- aluminum orthoborate (AlBO3) (#9): DD-RSH-CAM calculated Eg^dir − Eg (DD-RSH-CAM) 0.06 eV
- Zr3SeS5 (#157): DD-RSH-CAM with spin-orbit coupling calculated Eg^dir − Eg (DD-RSH-CAM) 0.64 eV
- ZnAl2GeN4 (#111): DD-RSH-CAM with spin-orbit coupling calculated Eg^dir − Eg (DD-RSH-CAM) 0.00 eV
- NaCuSiS3 (#9): DD-RSH-CAM with spin-orbit coupling calculated Eg^dir − Eg (DD-RSH-CAM) 0.02 eV
- ZrSn2O6 (Cmmm): DD-RSH-CAM with spin-orbit coupling calculated Eg^dir − Eg (DD-RSH-CAM) 0.00 eV
- SrAgP (P63/mmc): DD-RSH-CAM with spin-orbit coupling calculated Eg^dir − Eg (DD-RSH-CAM) 0.00 eV
- CuBO2 (#119): DD-RSH-CAM with spin-orbit coupling calculated Eg^dir − Eg (DD-RSH-CAM) 0.42 eV
- Cs2ZnTiO4 (#82): DD-RSH-CAM with spin-orbit coupling calculated Eg^dir − Eg (DD-RSH-CAM) 0.00 eV
- β-GaAlO3: DD-RSH-CAM with spin-orbit coupling calculated Eg^dir − Eg (DD-RSH-CAM) 0.06 eV
- GaAl3Sb4 (#215): DD-RSH-CAM with spin-orbit coupling calculated Eg^dir − Eg (DD-RSH-CAM) 0.19 eV
- WSi2N4 (#194): DD-RSH-CAM with spin-orbit coupling calculated Eg^dir − Eg (DD-RSH-CAM) 0.09 eV
- rutile germanium dioxide: DD-RSH-CAM with spin-orbit coupling calculated Eg^dir − Eg (DD-RSH-CAM) 0.00 eV